## orthorhombic CaYMg6 in Amm2
r2SCAN meta-GGA results
volume per atom: 25.9 Å^3/atom